Calculated properties

Within DFT (r2SCAN), La3Ag3Au2 (P-62m) is found to have a field gradient Vzz (Au) of 20.8 ×10²¹ V/m², a field gradient's asymmetry (Au) of 0.00, a quadrupole coupling size (Au) of 275 MHz and a highest NQR line (Au) of 138 MHz.

Electrons in YSnF7 (P21/c) was studied in r²SCAN + spin-orbit coupling, where its Seebeck coefficient at 300 K (doping 1e+21 per cm³) equals -18 μV/K.

Fe1 O8 P2 Tl1 (C2/m) was studied in r²SCAN + spin-orbit coupling, where its orbital moments (spins along [−0.10 0 1], Fe) equals 0.016 μB and its orbital moments (spins along [−0.29 1 −0.05], Fe) equals 0.013 μB.

Ba3 Bi2 O9 Sr1 (P-3m1) was studied in HSE06 + spin-orbit coupling, where its undoped Seebeck coefficient (a, 900 K) equals -674 μV/K and its undoped Seebeck coefficient (c, 900 K) equals -662 μV/K.

Within r²SCAN+rVV10 with HSE06 band edges, I-43d Bi4Si3O12(110) on P-4m2 InGaP2(112) [zincblende (110)] (remark: this method missed its lab check) is found to have a conduction offset (film less substrate) of 0.77 eV.

Within DFT (r2SCAN), Ir1 Mo3 Nb4 (Pmmm) is found to have a field gradient Vzz (Ir) of 23.3 ×10²¹ V/m², a field gradient's asymmetry (Ir) of 0.23, a quadrupole coupling size (Ir) of 459 MHz and a highest NQR line (Ir) of 232 MHz.

The oxygen vacancy (V_O) in Co1 O6 Sc1 Sm2 (P21/c) (site 4e at 0.33 0.03 0.24, in the growth that favours it most) was studied in r²SCAN with HSE06 band edges (remark: further charges may be stable), where its formation energy with Fermi level at valence band top (charge +2) equals -1.65 eV.

Holes in Bi1 In1 O4 (P2/c) was studied in HSE06 + spin-orbit coupling, where its Seebeck coefficient at 900 K (doping 1e+18 per cm³) equals 410 μV/K, its Seebeck coefficient at 900 K (doping 1e+19 per cm³) equals 687 μV/K, its Seebeck coefficient at 900 K (doping 1e+20 per cm³) equals 496 μV/K and its Seebeck coefficient at 900 K (doping 1e+21 per cm³) equals 299 μV/K.